## SrAg2GeS4 in I222, (001) face, 3.8 Å thick film
r²SCAN+SOC results
electron affinity (EA): 3.46 eV

## mercury(II) iodide, v_Hg^0 defect in a sheet, 24-atom supercell
r²SCAN+rVV10 results
remark: doubtful
electron affinity (EA): 4.66 eV

## CaYO2Cl in C2/m, (010) face, 3.9 Å thick film
DFT-LDA results
electron affinity (EA): 2.45 eV

## scheelite-type ScVO4 in I41/a, (001) surface, 10.5 Å film
HISS results
electron affinity (EA): 4.78 eV

## IrSF, sheet
MVS results
remark: doubtful
electron affinity (EA): 4.06 eV

## Hf2PtSe4Te2, sheet
HSE06 hybrid DFT results
remark: doubtful
electron affinity (EA): 4.44 eV

## ZnAlAsS in R3m, (11-20) face, 5.9 Å thick film
DFT-LDA results
electron affinity (EA): 4.43 eV

## sodium scandium bromide Na3ScBr6 in P-31c, (0001) face, 19.4 Å thick film
HSE12 results
electron affinity (EA): 3.64 eV

## ordered Si0.5Sn0.5 in C2, (100) face, hydrogen-terminated film, 13.2 Å thick
optB88-vdW results
electron affinity (EA): 3.59 eV

## Ag5F4Br in I4/m, (100) face, 7.8 Å thick film
DFT (PBEsol) results
remark: doubtful: the cells may differ in a second way, such as a distortion that only some of them made, so their differences needn't come from the stated change
electron affinity (EA): 5.05 eV

## MgHgS2 in Pmc21, (010) surface, 7.0 Å film
HSE06 hybrid DFT results
electron affinity (EA): 4.12 eV

## ordered AlAs0.5Sb0.5 in Pmc2_1, (010) face, 7.2 Å thick film
HLE16 results
electron affinity (EA): 4.68 eV